{"compound": "MgHgZnTe3", "space_group": "Imm2", "method": "SevenNet-l3i5+D3(BJ) (machine-learned potential)", "average volume per atom [Å3/atom]": 32.1}